crystal; system; method; remark; result
bare (001) surface of C54-TiSi2; "Ta atom (in C12H29N3Ta; bonded to 3 N, and to 2 Si and Ti of the surface) of reacted Ta(NtBu)(NEt2)3 (split into C12H29N3Ta (on Si and Ti) and C4H10N (on Si and Ti)), 0.64 nm⁻² coverage"; r²SCAN+rVV10; "the thin slab distorts; the surface is metastable, as it has a lower form; other products may be lower"; "distance from Ta to its nearest bonded N neighbour 1.80 angstrom; maximum bond distance r_max(Ta–N) 2.19 angstrom; d_min(Ta_ads–Si_surf) 2.68 angstrom; largest Ta(adsorbate)–Si(surface) bond distance 2.72 angstrom; adsorbate–substrate bond distance d(Ta–Ti) 3.32 angstrom; vertical position with respect to the top non-H surface atom prior to adsorption 2.3 angstrom"
distorted cubic TaN(100) without adsorbates; "surface Ta atom (bonded to 5 N, and to C of the adsorbate; 0.6 Å below the adsorbate-free surface's top heavy atom) beside reacted hexafluorobutadiene (split into C4F2 (on N and Ta) and 4 × F (on Ta)), 0.65 nm⁻² coverage"; r²SCAN+rVV10; "the thin slab distorts; the surface is metastable, as it has a lower form; other products may be lower"; "distance from Ta to its nearest bonded N neighbour 2.12 angstrom; maximum bond distance r_max(Ta–N) 2.40 angstrom; Ta(surface)-C(adsorbate) bond distance 2.31 angstrom"
(101)-oriented α-cristobalite SiO2 with a single-silanol surface concentration of 4.9 × 10¹⁴ cm⁻²; "Ta atom (in C10H31N5Ta; bonded to 5 N, and to O of the surface) of reacted Ta(NMe2)5 (turned into C10H31N5Ta (with H from the slab, on O)), 0.61 nm⁻² coverage"; r²SCAN+rVV10; other products may be lower; "distance from Ta to its nearest bonded N neighbour 2.04 angstrom; maximum bond distance r_max(Ta–N) 2.44 angstrom; adsorbate–substrate bond distance d(Ta–O) 2.01 angstrom; vertical position with respect to the top non-H surface atom prior to adsorption 2.0 angstrom"
hydroxylated (-111) surface of monoclinic HfO2 with 2.3 terminal and 2.3 bridging OH groups per nm²; Ta atom (bonded to 5 N, and to O of the surface) of intact adsorbed Ta(NMe2)5, 0.76 nm⁻² coverage; r²SCAN+rVV10; at best metastable, as a reacted form is lower; "distance from Ta to its nearest bonded N neighbour 2.00 angstrom; maximum bond distance r_max(Ta–N) 2.15 angstrom; adsorbate–substrate bond distance d(Ta–O) 2.29 angstrom; vertical position with respect to the top non-H surface atom prior to adsorption 2.4 angstrom"